Calculated properties

non-crystalline SiO2 with free OH at an areal density of 1.4 nm⁻², etch step (*O)SiF3 + H2O(g) → *OH + SiF3(OH)(g) (H2O breaking the last Si-O back bond; once the site has reacted with 2 HF), initial coordination shell of the reacting Si: 3 F at 1.56, 1.57 and 1.58 Å plus 1 O at 1.59 Å, scissile bond 1.59 Å, supercell area 1.45 nm²
functional: HSE06-D3(BJ)//r²SCAN+rVV10 with a ωB97M-V cluster correction
remark: not checked against measurements; one patch of a glass that a learned potential made; one site of one small amorphous model; the surface is metastable, as it has a lower form
pre-reaction adsorption energy (negative = favorable): -0.56 eV
ΔE_rxn with reactants and products at infinite separation: 0.46 eV
final-state energy relative to the separated reactants (products still adsorbed): -0.37 eV
desorption energy of the gas-phase product: 0.82 eV

H/Ge(001)-(2×1), H-covered everywhere but the reaction site, reaction GeH3CH3(g) → GeH2CH3* + H* (dissociative adsorption) at the two atoms of one dimer (bare Ge and bare Ge), 2.56 nm² slab cell
functional: HSE06-D3(BJ)//r²SCAN+rVV10 with a ωB97M-V cluster correction
remark: not checked against measurements
adsorption energy prior to reaction, negative for binding: -0.60 eV
ΔE_rxn from the separated reactants to the product: -1.99 eV

otherwise H-covered Si(111), reaction Si3H8(g) → Si2H5* + SiH3* (dissociative adsorption) at two neighbouring top atoms (bare Si and bare Si), 1.15 nm² cell
functional: HSE06-D3(BJ)//r²SCAN+rVV10
remark: not checked against measurements
adsorption energy prior to reaction, negative for binding: -0.64 eV
ΔE_rxn from the separated reactants to the product: -3.15 eV

β-Si3N4(0001) with 6.0 NH2 and 6.0 NH per nm², reaction Al-N-H* + TiCl4 → Al-N-TiCl3* + HCl (next cycle's ligand exchange; following N-H* + AlMe3 → N-AlMe2* + CH4 and then N-AlMe2* + NH3 → N-AlMe(NH2)* + CH4 and then N-AlMe(NH2)* + NH3 → N-Al(NH2)2* + CH4; the grafted Al is bonded to one N and two NH2 of the surface), 1.50 nm² cell
functional: HSE06-D3(BJ)//r²SCAN+rVV10
remark: not checked against measurements
adsorption energy prior to reaction (negative values indicate binding): -2.29 eV
reaction energy with reactants and products at infinite separation: -1.13 eV
energy change on going from infinitely separated reactants to surface-bound products, before any desorb: -1.45 eV
desorption energy of the gas-phase product: 0.33 eV